First-principles data

crystal & space group & case & method & result \\
\hline
CuPtSbO6 & P-31c & - & r²SCAN & log-log slope of magnetic moment versus volume 0.05; incompressibility K 145 GPa \\
Rh$_{7}$Tm$_{4}$Ge$_{6}$ & Im$\bar{3}$m & - & r²SCAN & CIE L* 80; CIELAB a* -3; yellowness (b*) 9; CIELAB chroma 10 \\
ZrPt2Cu & P4/mmm & - & r²SCAN & size of the Cu NMR quadrupolar coupling C$_{Q}$ 30.1 MHz; maximum copper nuclear quadrupole resonance (NQR) frequency 15.1 MHz \\
NpRb$_{2}$I$_{4}$Cl$_{2}$ & C2/m & - & r²SCAN+U & magnetic moment 0.0 μB per atom \\
La$_{5}$GeS$_{4}$ & I4/m & - & r²SCAN+rVV10 & free-carrier plasma frequency 4.21 eV; rms electron group velocity at E$_{F}$ 6.55 ×10⁵ m/s; bulk resistivity × electron mean free path 18.6 ×10⁻¹⁶ Ω m²; smallest principal plasma frequency 4.03 eV; largest principal plasma frequency 4.56 eV; resistivity scaling figure of merit ρλ for the best axis 16.0 ×10⁻¹⁶ Ω m² \\
GaIr$_{2}$SrGe & P4/nmm & - & r²SCAN & formation enthalpy -0.7 eV/atom \\
ZnLaTlSe$_{3}$ & Cmcm & - & r²SCAN+rVV10 & average Bader volume per Tl atom 31.1 Å³; average Bader volume per La atom 21.6 Å³; average Bader volume per Zn atom 14.5 Å³; average Bader volume per Se atom 35.0 Å³ \\
Ca2Ru7O18 & P-1 & - & r²SCAN & E(VB) − E(VB−1) in the spin channel of the valence-band maximum 0.02 eV \\
MoVCaO$_{6}$ & Cc & - & r²SCAN+U & formation enthalpy -2.5 eV/atom \\
TiSb$_{2}$ & I4/mcm & - & r²SCAN & principal EFG component V$_{zz}$ at the Ti site -2.45 ×10²¹ V/m²; electric field gradient asymmetry η at the titanium nucleus 0.00; size of the Ti NMR quadrupolar coupling C$_{Q}$ 14.6 MHz; maximum titanium nuclear quadrupole resonance (NQR) frequency 3.14 MHz; principal EFG component V$_{zz}$ at the Sb site -19.4 ×10²¹ V/m²; electric field gradient asymmetry η at the antimony nucleus 0.37 \\
FeReP & Pnma & 57Fe Mössbauer spectrum & r²SCAN & isomer shift (IS) at the Fe site relative to α-Fe 0.18 mm/s; ΔE$_{Q}$(Fe) 0.32 mm/s; principal EFG component V$_{zz}$ at the Fe site 1.66 ×10²¹ V/m²; electric field gradient asymmetry η at the iron nucleus 0.97 \\
Ni$_{3}$ScSr$_{2}$As$_{4}$ & P$\bar{4}$m2 & - & r²SCAN & average Bader volume per Sr atom 17.7 Å³; average Bader volume per Sc atom 11.6 Å³; average Bader volume per Ni atom 15.3 Å³; average Bader volume per As atom 23.7 Å³ \\